First-principles data

When YAlS3 (R-3c) is calculated with DFT (PBE), the calculated direct gap E_g,dir is 1.406 eV.
When Tl3BiSbCl9 (P3m1) is calculated with HSE06@PBE, the calculated direct gap E_g,dir is 3.490 eV.